We ran LAK on r2SCAN geometries on an O atom (bonded to 1 In, 1 Ga and 1 Zn; 3.99 Å from the defect) at an O vacancy holding one H (charge +1; as H on metal; the missing O was bonded to 3 In and 1 Zn; nearest metals In at 1.9 Å, Zn at 2.0 Å, In at 2.5 Å, In at 3.1 Å and Zn at 3.5 Å) in amorphous In-Ga-Zn-O (In:Ga:Zn = 4:2:3) (remark: such values missed their lab check; a learned potential made the glass) and found that its ¹⁷O C_Q is 3.92 MHz.
When the gas-phase dissociative electron attachment e⁻ + Rh(acac)3 → Rh(acac)2 + acac⁻ (acac: acetylacetonato) is calculated with r2SCAN-D4//ωB97X-D3(BJ) (remark: not checked against measurements), the thermodynamic threshold (T = 0 K) is 0.52 eV.
We ran LAK on r2SCAN geometries on an H atom (neighbours Ga at 1.64 Å (which has 3 O), Zn at 1.80 Å (4 O); nearest O at 2.60 and 2.60 Å) at an O vacancy holding one H (charge 0; as H on metal; the missing O was bonded to 1 In, 1 Ga and 1 Zn; nearest metals Zn at 1.9 Å, Ga at 1.9 Å, In at 2.2 Å, Ga at 3.3 Å and Ga at 3.8 Å) in amorphous In-Ga-Zn-O (In:Ga:Zn = 3:2:1) (remark: a learned potential made the glass; this form is never the stable one in HSE06) and found that its s-orbital spin population in the atom's PAW sphere is 0.010 electrons.
We ran r2SCAN on the B20 CoSi(001) / 4 atomic planes of rock-salt TiN(001) / B20 CoSi(001) junction (layers given from bottom to top, coincidence supercell of 1:2:1 surface cells, strain ≤ 2.4%, close-packed directions rotated by 23° then 23° from one crystal to the next) (remark: an idealized interface) and found that its interplanar spacing across the interface between TiN and the upper CoSi is 2.37 Å, its nearest-neighbour N–Si spacing (minimum) between the TiN and the overlying CoSi is 1.94 Å, its nearest-neighbour N–Co spacing (minimum) between the TiN and the overlying CoSi is 1.98 Å, its nearest-neighbour Ti–Si spacing (minimum) between the TiN and the overlying CoSi is 2.58 Å and its nearest-neighbour Ti–Co spacing (minimum) between the TiN and the overlying CoSi is 2.53 Å.
When outward migration of H at the Si-terminated (111) face of C54-phase TiSi2 (axes a < b < c, the most weakly bound atom of an adsorbed layer of 10.3 H atoms/nm² (7 per cell), with the others left on the surface, from its most stable site 2.15 to 4.3 Å deep to that up to 2.15 Å deep) is calculated with BEEF-vdW on rescaled rev-vdW-DF2 geometries (remark: not checked against measurements; the clean surface is partly reconstructed; the shallow and deep sites lie at nearly one depth; the layer reconstructs the surface, and other reconstructions may be lower), the overall energy barrier without zero-point correction is 0.11 eV.
When an O atom (bonded to 1 In, 1 Ga and 2 Zn at 1.88 to 2.28 Å) in amorphous In-Ga-Zn-O (In:Ga:Zn = 1:3:2) (quenched structure 5, no defects) is calculated with LAK on r2SCAN geometries (remark: such values missed their lab check; a learned potential made the glass), the ¹⁷O C_Q is -1.55 MHz.
When wurtzite GaN with Mg on 25% of the cation sites and W on 8.33% of the cation sites (stress-free, one quasi-random Ga32Mg12W4N48 cell, single domain) is calculated with PBEsol (remark: not checked against measurements), the e33 piezoelectric coefficient is 1.01 C m⁻², the e31 piezoelectric coefficient is -0.37 C m⁻², the e15 piezoelectric coefficient is -0.26 C m⁻² and the e31,f is -0.71 C m⁻².
We ran LDA on r2SCAN+rVV10 geometries on a free-standing (110) film of 8 cation layers cut from tetragonal (P42/nmc) HfO2 (indexed on a 3.6 × 3.6 × 5.2 Å cell, with 2 H2O taken up on each face per 26 Å² cell) (remark: not checked against measurements) and found that its total energy of the corresponding bulk phase relative to the bulk m-phase (P21/c) is 114.6 meV per cation.